DFT results

Crystal  Space group  Functional  Remark  Result
Sc3Ni8Zn  R3m  r2SCAN  -  reflectance at 450 nm 54 %; reflectance at 550 nm 58 %; reflectance at 633 nm 66 %; reflectance at 650 nm 68 %
Rb3Ca(PO4)2  C2/m  r2SCAN shifted to the HSE06 gap  -  static index of refraction (electronic only) 2.51; ion-clamped dielectric constant 6.32; real part of the complex refractive index at 589 nm 1.46; birefringence Δn at long wavelengths 1.888; double refraction for 589 nm light 0.669; lowest photon energy with direct absorption coefficient α_dir ≥ 1 μm⁻¹ 0.70 eV
monoclinic NiCo2Se4  C2/m  r2SCAN  -  Ni 3d partial density of states at the Fermi level per eV per Ni atom 0.58; Co 3d partial density of states at the Fermi level per eV per Co atom 0.37; Se 4p partial density of states at the Fermi level per eV per Se atom 0.23
BaLa2F8  C2/m  r2SCAN  -  effective electron mass at 8° to the c direction 10 m₀; me* (8° from a*) 20 m₀; effective electron mass in the b direction 24 m₀
LiCmTe2  R-3m  r2SCAN+rVV10  -  Cm spin moment magnitude (with SOC) 6.67 μB
HgSe  P63/m  r2SCAN+rVV10  -  imaginary part of the interband dielectric function at 3 eV 4.7; imaginary part of the interband dielectric function at 5 eV 4.5
K2CeSbSe4  P2/m  r2SCAN+rVV10  -  net spin moment 0.00 μB/atom
Yb7Ni4Sn13  P4/m  r2SCAN  -  mean Bader charge on ytterbium atoms 1.35 e; mean Bader charge on nickel atoms -0.62 e; mean Bader charge on tin atoms -0.54 e
Zn4Al3  C2/m  r2SCAN  -  imaginary part of the interband dielectric function at 0.5 eV 133; imaginary part of the interband dielectric function at 0.75 eV 102; imaginary part of the interband dielectric function at 1 eV 86; imaginary part of the interband dielectric function at 1.25 eV 66; imaginary part of the interband dielectric function at 1.5 eV 54; imaginary part of the interband dielectric function at 2 eV 34
YbGeTe3  P-31m  r2SCAN+rVV10  -  ΔHf -0.74 eV atom⁻¹
Ba4Bi3O11  Amm2  r2SCAN  -  reflectance at 450 nm 12 %; reflectance at 550 nm 16 %; reflectance at 633 nm 16 %; reflectance at 650 nm 16 %
C24H18Cl4N2O8  P-1  r2SCAN+rVV10  -  C 2p orbital occupancy per atom 2.5; centroid of the occupied C 2p PDOS (E_VBM = 0) -6.07 eV; H 1s orbital occupancy per atom 0.6; centroid of the occupied H 1s PDOS (E_VBM = 0) -6.83 eV; O 2p orbital occupancy per atom 4.6; centroid of the occupied O 2p PDOS (E_VBM = 0) -4.52 eV
C28H28Br2N2O12  P-1  r2SCAN+rVV10  -  absolute value of eQV_zz/h at the bromine nucleus 574 MHz; highest NQR transition frequency for Br 288 MHz
CdIn2S4  Fd-3m  r2SCAN  -  mean Bader charge on cadmium atoms 0.97 e; mean Bader charge on indium atoms 1.47 e; mean Bader charge on sulfur atoms -0.98 e
Pd4Cu3Bi  P4/mmm  r2SCAN  -  Pd 4d orbital occupancy per atom 9.4; Pd 4d-band center vs. EF (occupied states) -2.94 eV; Cu 3d orbital occupancy per atom 9.8; Cu 3d-band center vs. EF (occupied states) -2.33 eV; Bi 6s orbital occupancy per atom 1.7; Bi 6s-band center vs. EF (occupied states) -11.57 eV
Ti8Ta2Nb  C2/m  r2SCAN  -  Bader volume averaged over Ti sites 14.0 Å^3; Bader volume averaged over Ta sites 27.6 Å^3; Bader volume averaged over Nb sites 26.5 Å^3
La2Cu3AgGe4  P-4m2  r2SCAN  -  CIE 1976 lightness 77; CIE a* -1; colour coordinate b* 1; C* (CIELAB color) 1
Pt7InGe2  I4/mmm  r2SCAN  -  CIE 1976 lightness 82; CIE a* 0.00; colour coordinate b* 2; C* (CIELAB color) 2
La2Pt3Ga4Al  P-4m2  r2SCAN  -  CIE 1976 lightness 77; CIE a* 2; colour coordinate b* 3; C* (CIELAB color) 3
Sr2SnN2  Cmce  r2SCAN  -  calculated band gap with SOC 0.00 eV
Co4Zn5  I4/mmm  r2SCAN  -  reflectance at 450 nm 49 %; reflectance at 550 nm 50 %; reflectance at 633 nm 46 %; reflectance at 650 nm 47 %
Yb5Pd2  C2/c  r2SCAN  -  stiffness coefficient c44 25.4 GPa; stiffness coefficient c55 28.1 GPa; stiffness coefficient c66 16.1 GPa; stiffness coefficient c15 0.3 GPa; stiffness coefficient c25 -1.9 GPa; stiffness coefficient c35 0.8 GPa
Ba2IrN  P4/mmm  r2SCAN+rVV10  -  shortest Ir–N bond length 1.88 angstrom; shortest Ba–N bond length 2.84 angstrom
MnPd4Ag  Pmmm  r2SCAN  -  average volume per atom 15.3 Å³/atom
PdPt3S8  R-3m  r2SCAN+rVV10  -  basal-plane hole effective mass 1.2 m₀; hole mass parallel to the c-axis 2.3 m₀
Sr2BiNbO6  P4mm  r2SCAN  -  shortest Nb–O bond length 1.84 angstrom; shortest Bi–O bond length 2.16 angstrom; shortest Sr–O bond length 2.54 angstrom
RbPbTmBr6  P312  r2SCAN+rVV10  4f levels left out  calculated electronic band gap 4.43 eV
Mn6CoRh  P4/mmm  r2SCAN  -  average interband dielectric loss factor ε″ over the 800–2500 nm band 27
GdTa3O9  P21/m  r2SCAN  -  net spin moment 0.00 μB/atom
Ag4ZnGa2  Immm  r2SCAN  -  ε′(633 nm) -21; imaginary relative permittivity (2nk) at 633 nm 17
NaCaMgCrSi4O12  C2  r2SCAN+U  -  shortest Si–O bond length 1.59 angstrom; shortest Cr–O bond length 1.97 angstrom; shortest Mg–O bond length 2.02 angstrom; shortest Ca–O bond length 2.35 angstrom; shortest Na–O bond length 2.37 angstrom
K2Tl3InCl6  C2/m  r2SCAN+rVV10  -  distance to the convex hull 46 meV per atom; cohesive energy 3.12 eV atom⁻¹; mass per unit volume 4.48 g cm⁻³; E_form (SOC) -1.457 eV atom⁻¹